DFT results

We ran DFT-PBEsol on Mg₂Mo₄NiRh₅ [I4/mmm, no. 139] (ε_biax = -2% in the (001) plane) and found that its DOS within ~0.4 eV of EF is 0.665 states/eV per atom and its average in-plane stress (tensile positive) is -8.014 GPa.

We ran HISS on Be₈ZrTa₃ [Fmmm, no. 69] and found that its DOS within ~0.4 eV of EF is 0.253 states/eV per atom.

When Sn₄S₄SeTe₃ [P3m1, no. 156] (+2% equibiaxial strain in (0001), other strain components zero) is calculated with HSE06+D3(BJ), the DOS within ~0.4 eV of EF is 0.130 states/eV per atom.

We ran DFT-r2SCAN on Cr₃CP [Cmcm, no. 63] (AFM, alternating (100) planes) and found that its DOS within ~0.4 eV of EF is 0.722 states/eV per atom, its maximum site-projected spin moment is 2.496 μ_B and its E − E(FM start) is -14.17 meV per Cr atom.

When GeSi₃C₃Sn [P3m1, no. 156] (-1% uniaxial deformation along [0001]) is calculated with DFT-HSE06, the DOS within ~0.4 eV of EF is 0.079 states/eV per atom.

When orthorhombic dichromium boride (+1.5% uniaxial deformation along [100]) is calculated with r²SCAN+rVV10 (remark: doubtful: the average over energy may be far from the value at the Fermi level itself, and can even change the other way), the DOS within ~0.4 eV of EF is 0.758 states/eV per atom.

When Sr4Mg4SnSb3 [Pm] is calculated with DFT (LDA), the DOS within ~0.4 eV of EF is 0.436 states/eV per atom.

We ran DFT-PBEsol on Zr₈Pt₄Zn₃Hg [Immm, no. 71] and found that its DOS within ~0.4 eV of EF is 0.961 states/eV per atom.